Calculated properties

gaseous BCl3(NHMe2) (name: trichloro(dimethylamine)boron) was studied in binary-encounter-Bethe (BEB) theory on G0W0 levels//ωB97X-D3(BJ) (remark: not checked against measurements), where its total ionization cross section at an incident electron energy of 12 eV equals 0.617 Å², its total ionization cross section at an incident electron energy of 15 eV equals 2.96 Å², its total ionization cross section at an incident electron energy of 20 eV equals 7.68 Å², its total ionization cross section at an incident electron energy of 30 eV equals 14.4 Å², its total ionization cross section at an incident electron energy of 50 eV equals 19.9 Å² and its total ionization cross section at an incident electron energy of 70 eV equals 20.8 Å². Within binary-encounter-Bethe (BEB) theory on G0W0 levels//ωB97X-D3(BJ), gaseous OSiMe3 (name: trimethylsiloxyl radical) (remark: not checked against measurements) is found to have a total ionization cross section at an incident electron energy of 12 eV of 0.173 Å², a total ionization cross section at an incident electron energy of 15 eV of 1.24 Å², a total ionization cross section at an incident electron energy of 20 eV of 4.56 Å², a total ionization cross section at an incident electron energy of 30 eV of 9.30 Å², a total ionization cross section at an incident electron energy of 50 eV of 13.2 Å² and a total ionization cross section at an incident electron energy of 70 eV of 14.0 Å².